First-principles data

## a bilayer of α-In2Se3 (fourfold side up) on α-In2Se3 (fourfold side down) in AbBcA BaCcB stacking, under a vertical pressure of 4 GPa, sites lettered from the bottom, anions in capitals
HSE06 on r2SCAN+rVV10 geometries results
remark: not checked against measurements; a layer's own planes slip at some shifts, so it may keep its form only by symmetry
interlayer electrostatic potential difference (top minus bottom, averaged over each layer's atoms): 37.0 mV